| crystal | symmetry | functional | remark | result |
|---|---|---|---|---|
| Bi2 O6 Sn1 Sr1 | R3 | r2SCAN | doubtful | harmonic average of the effective mass of holes over crystal directions 8.668 m₀ |
| Al2 N2 Nb1 W3 | P3m1 | MS1 | - | formation energy -0.09 eV atom⁻¹ |